formula; case; method; remark; ω_harm [cm-1]
α-cristobalite SiO2(101) with 4.9 single silanols per nm²; "band of the Si-O stretch of OH bonded to Si (the lower in wavenumber of 2 such; one mode per cell) at the reacting site after the step O-SiMe3* + SiH(NMe2)3 → O-SiH(NMe2)2* + SiMe3(NMe2) (earlier: SiMe3(NMe2) binds at O-H and loses NMe2 as HNMe2), 1.6 nm² cell"; rev-vdW-DF2; "such values missed their lab check in r2SCAN+rVV10; the product may have lower forms"; 883